| Crystal | Space group | Theory | Result |
|---|---|---|---|
| hexagonal NaCaPt6Au2B2(10-12) surface | P6/mmm | r2SCAN | electron work function 4.71 eV |
| triclinic Rb5Mo4AsO16 | P-1 | r2SCAN | bulk modulus K 27 GPa |